Task: estimate the r²SCAN result for Rb$_2$Hf$_3$OF$_{12}$ (R$\bar{3}$m) (temp. 300 K).
Answer: frequency below which phonons contribute 50% of κ$_L$ 49 cm^-1 and frequency below which phonons contribute 90% of κ$_L$ 142 cm^-1

Task: estimate the r²SCAN result for Li$_2$B$_{10}$H$_{10}$ (P6$_4$22) (temp. 300 K).
Answer: frequency below which phonons contribute 50% of κ$_L$ 50 cm^-1 and frequency below which phonons contribute 90% of κ$_L$ 87 cm^-1

Q: What does r²SCAN give for IrSiS (P2$_1$/c) (temp. 300 K)?
A: The frequency below which phonons contribute 50% of κ$_L$ is 72 cm^-1 and the frequency below which phonons contribute 90% of κ$_L$ is 112 cm^-1.

Task: estimate the r²SCAN result for ZnScRhO$_4$ (Imma) (temp. 300 K).
Answer: frequency below which phonons contribute 50% of κ$_L$ 67 cm^-1 and frequency below which phonons contribute 90% of κ$_L$ 202 cm^-1

Task: estimate the r²SCAN+rVV10 result for GaGeS (R-3m) (at 600 K).
Answer: frequency below which phonons contribute 50% of κ$_L$ 67 cm^-1 and frequency below which phonons contribute 90% of κ$_L$ 122 cm^-1

Q: What does r²SCAN+U give for CaMg2VF8 (Cmmm) (at 600 K)?
A: The frequency below which phonons contribute 50% of κ$_L$ is 111 cm^-1 and the frequency below which phonons contribute 90% of κ$_L$ is 287 cm^-1.

Q: What does r²SCAN+U give for Ba$_3$Co$_2$RuO$_9$ (Cm) (temp. 600 K)?
A: The frequency below which phonons contribute 50% of κ$_L$ is 57 cm^-1 and the frequency below which phonons contribute 90% of κ$_L$ is 246 cm^-1.

Q: What does r²SCAN give for Cu3Au-type PtCu$_3$ (temp. 600 K)?
A: The frequency below which phonons contribute 50% of κ$_L$ is 74 cm^-1 and the frequency below which phonons contribute 90% of κ$_L$ is 165 cm^-1.